Computed values

Formula; Symmetry; Case; Theory; Result
η-Ti3N2; R-3m; at p = 20 GPa; HSE06; density of electronic states g(E) within roughly 0.2 eV on either side of the Fermi level 0.238 states/eV per atom
monoclinic Nb3Ge5As; C2; -; HSE06; E_f -0.41 eV atom⁻¹
V3Cu4; P6/mmm; -; HSE06; minimum optical phonon frequency ω_min at the Γ point (imaginary modes negative) 106.2 cm⁻¹
tetragonal Ir2CuAl; P4mm; -; r²SCAN+rVV10; "density of electronic states g(E) within roughly 0.2 eV on either side of the Fermi level 0.712 states/eV per atom; mean magnitude of the group velocity on the Fermi surface 3.680 10⁵ m/s"